Formula & Space group & Theory & Remark & ω_max(Γ) [cm^-1] \\
\hline
Ca2ScO3Cl & P4/nmm, #129 & r²SCAN & without LO-TO splitting & 704 \\
RhAl3 & Cmcm, #63 & PET-OMat-S (machine-learned potential) & without LO-TO splitting & 394 \\